Computed values

1. orthorhombic Au4 Mn1 Pd3 (Immm, No. 71): DFT (r2SCAN) volume 16.2 Å³/atom